DFT results

Calculations on NaO6Tc2Y [Pmc21] with r²SCAN, at 0 K, by one route yield a spontaneous electric polarisation (Ps) of 17.6 μC/cm².

With r²SCAN+rVV10, at 0 K, by one route, we obtain for Mg(OH)2·H2O [P1] a spontaneous electric polarisation (Ps) of 19.3 μC/cm².

Calculations on orthorhombic beryllium silicon nitride [Pna21] with r²SCAN, at 0 K, by one route yield a spontaneous electric polarisation (Ps) of 163.6 μC/cm².

Calculations on NiMnS2 [R3m] with r²SCAN+rVV10, at 0 K, by one route yield a spontaneous electric polarisation (Ps) of 43.2 μC/cm².

Calculations on bromellite (beryllium oxide) with r²SCAN, at 0 K, by one route yield a spontaneous electric polarisation (Ps) of 124.0 μC/cm².